Simulation summary

Crystal & Space group & System & Functional & Remark & Result \\
\hline
Cs$_2$NaAsBr$_6$ & Fm$\bar{3}$m & neutral interstitial Br, 30-atom host supercell & DFT-PBEsol & - & net magnetic moment of the simulation cell (spin only) 1 Bohr magnetons; largest on-site spin moment 0.425 Bohr magnetons \\
Al5P4Sb & Cm & neutral P vacancy (site 3 of 4), 50-atom cell & DFT-PBEsol & doubtful: the moment doesn't fit the electron count, so bands are partly filled on this k-mesh & net magnetic moment of the simulation cell (spin only) 0.750 Bohr magnetons; largest on-site spin moment 0.081 Bohr magnetons \\
wolframite-type ScNbO$_4$ & P2/c & Er substituting for Sc, 1 of 4 replaced & LDA+U & - & net magnetic moment of the simulation cell (spin only) 3 Bohr magnetons; largest on-site spin moment 2.945 Bohr magnetons \\
CuHg$_2$AlS$_4$ & I$\bar{4}$ & Au substituting for Hg (site 2 of 2), 1 of 10 replaced & HLE16 & - & net magnetic moment of the simulation cell (spin only) 1 Bohr magnetons; largest on-site spin moment 0.134 Bohr magnetons \\
baddeleyite (ZrO$_2$) & - & Ru substituting for Zr, 1 of 8 replaced & r2SCAN+D3(BJ) & - & net magnetic moment of the simulation cell (spin only) 2 Bohr magnetons; largest on-site spin moment 1.246 Bohr magnetons \\
Cs$_3$RhF$_6$ & R$\bar{3}$ & Ba substituting for Cs (site 1 of 2), 1 of 9 replaced & PBEsol+SOC & - & net magnetic moment of the simulation cell (spin only) 1.002 Bohr magnetons; largest on-site spin moment 0.383 Bohr magnetons; maximum magnitude of the site-projected orbital moment 0.039 Bohr magnetons \\
Hf$_5$ZrVN$_7$ & R3m & C substituting for N (site 5 of 7), 4.76% C-doped & DFT-r2SCAN & doubtful & net magnetic moment of the simulation cell (spin only) 5.525 Bohr magnetons \\
scheelite SrWO4 & I41/a & Hf substituting for W, 12.5% Hf & DFT-PBEsol & - & net magnetic moment of the simulation cell (spin only) 2 Bohr magnetons; largest on-site spin moment 0.344 Bohr magnetons \\
Cd$_3$Sn$_3$WO$_{12}$ & R3 & neutral Sn vacancy, 38-atom host supercell & DFT-PBEsol & - & net magnetic moment of the simulation cell (spin only) 4 Bohr magnetons; largest on-site spin moment 0.528 Bohr magnetons \\
Zr$_2$Sn$_2$S$_7$Se & P3m1 & Br substituting for S (site 5 of 7), 3.57% Br-doped & EV93 & doubtful & net magnetic moment of the simulation cell (spin only) 0.473 Bohr magnetons; largest on-site spin moment 0.099 Bohr magnetons \\
CrPd$_9$Ag$_2$ & P4/mmm & Cd substituting for Pd (site 1 of 4), 1 of 18 replaced & DFT-HSE06 & not the ground state; doubtful & net magnetic moment of the simulation cell (spin only) 4.819 Bohr magnetons \\
ordered Mg$_{0.75}$Zn$_{0.25}$O & C2/m & Li substituting for Mg (site 3 of 3), 1 of 12 replaced & r2SCAN+D3(BJ)-ATM & - & net magnetic moment of the simulation cell (spin only) 1 Bohr magnetons; largest on-site spin moment 0.208 Bohr magnetons \\
anticotunnite Li$_2$O & - & P substituting for O, 1 of 16 replaced & vdW-DF-cx & - & net magnetic moment of the simulation cell (spin only) 1 Bohr magnetons; largest on-site spin moment 0.516 Bohr magnetons \\
Li$_2$InGaSe$_4$ & I$\bar{4}$ & Pb substituting for Ga, 1 of 5 replaced & DFT (LDA) & doubtful: the moment doesn't fit the electron count, so bands are partly filled on this k-mesh & net magnetic moment of the simulation cell (spin only) 0.896 Bohr magnetons; largest on-site spin moment 0.101 Bohr magnetons \\
In$_4$Al$_2$P$_3$As$_3$ & P3m1 & neutral In-on-P antisite defect (site 1 of 3), 48-atom host supercell & PBEsol+D3(BJ) & doubtful & net magnetic moment of the simulation cell (spin only) 0.214 Bohr magnetons; largest on-site spin moment 0.057 Bohr magnetons \\
AgPbBr3 & Pm & neutral Br vacancy (site 1 of 3), 35-atom cell & r2SCAN+rVV10 & - & net magnetic moment of the simulation cell (spin only) 1 Bohr magnetons; largest on-site spin moment 0.190 Bohr magnetons \\
Ba$_2$OFAt & C2/m & neutral Ba vacancy (3-fold site), 30-atom host supercell & HLE17 & - & net magnetic moment of the simulation cell (spin only) 2 Bohr magnetons; largest on-site spin moment 0.496 Bohr magnetons \\
Cu$_2$PtC$_6$N$_8$H$_6$ & P$\bar{3}$m1 & neutral C-on-Cu antisite defect, 69-atom host supercell & TASK & - & net magnetic moment of the simulation cell (spin only) 0.996 Bohr magnetons; largest on-site spin moment 0.540 Bohr magnetons \\
Sr2AlNbO6 & Fm-3m & Re substituting for Nb, 1 in 4 & DFT-r2SCAN & - & net magnetic moment of the simulation cell (spin only) 2 Bohr magnetons \\
Ga$_2$Al$_3$BN$_6$ & R3 & Hg substituting for Ga (site 2 of 2), 1 of 8 replaced & PBEsol+U & - & net magnetic moment of the simulation cell (spin only) 0.999 Bohr magnetons; largest on-site spin moment 0.118 Bohr magnetons \\
AmSb & R$\bar{3}$m & Ga substituting for Sb, 1 of 14 replaced & DFT-PBEsol & - & net magnetic moment of the simulation cell (spin only) 0.000 Bohr magnetons; largest on-site spin moment 6.239 Bohr magnetons \\
rhombohedral double perovskite Ba$_2$BiTaO$_6$ & - & Gd substituting for Ba, 1 of 8 replaced & DFT-r2SCAN & - & net magnetic moment of the simulation cell (spin only) 8 Bohr magnetons; largest on-site spin moment 6.967 Bohr magnetons \\
InGaZnO$_4$ & R3m & Cd substituting for In, 1 of 4 replaced & AM05 & - & net magnetic moment of the simulation cell (spin only) 0.994 Bohr magnetons; largest on-site spin moment 0.147 Bohr magnetons \\
Cd$_2$SnSiO$_6$ & R3 & Ga substituting for Sn, 1 of 4 replaced & DD-RSH-CAM & - & net magnetic moment of the simulation cell (spin only) 1 Bohr magnetons; largest on-site spin moment 0.177 Bohr magnetons \\
KNa2ScBr6 & R3 & Zr substituting for Sc, 1 in 4 & r2SCAN+D3(BJ)-ATM & - & net magnetic moment of the simulation cell (spin only) 1 Bohr magnetons; largest on-site spin moment 0.705 Bohr magnetons \\
FeNi3S4 & P-43m & neutral Fe vacancy, 32-atom cell & DFT-HSE06 & doubtful & net magnetic moment of the simulation cell (spin only) 4 Bohr magnetons; largest on-site spin moment 3.036 Bohr magnetons \\
BaCoS$_2$O$_8$ & R$\bar{3}$ & neutral Ba vacancy, 48-atom host supercell & DFT-r2SCAN & - & net magnetic moment of the simulation cell (spin only) 14 Bohr magnetons; largest on-site spin moment 2.938 Bohr magnetons \\
sillimanite (Al$_2$SiO$_5$) & Pnma & C substituting for O (next to 1 Al and 1 Si), 1 of 20 replaced & DFT-r2SCAN & - & net magnetic moment of the simulation cell (spin only) 2 Bohr magnetons; largest on-site spin moment 0.968 Bohr magnetons \\
2H epsilon-GaSe & - & Ir substituting for Ga (site 1 of 2), 1 of 16 replaced & r2SCAN+rVV10 & doubtful & net magnetic moment of the simulation cell (spin only) 0.222 Bohr magnetons; largest on-site spin moment 0.133 Bohr magnetons \\
Tl$_2$ReCl$_6$ & Fm$\bar{3}$m & Cd substituting for Tl, 1 of 8 replaced & SCAN+rVV10 & not the ground state & net magnetic moment of the simulation cell (spin only) 11 Bohr magnetons; largest on-site spin moment 2.359 Bohr magnetons \\
AgCu2PS4 & Pmn21 & Te substituting for Cu, 1 in 8 & SCAN+rVV10 & - & net magnetic moment of the simulation cell (spin only) 1 Bohr magnetons; largest on-site spin moment 0.255 Bohr magnetons \\
Na$_2$SO$_3$ & P$\bar{3}$ & F substituting for O, 1 of 18 replaced & DFT-PBEsol & - & net magnetic moment of the simulation cell (spin only) 1 Bohr magnetons; largest on-site spin moment 0.190 Bohr magnetons \\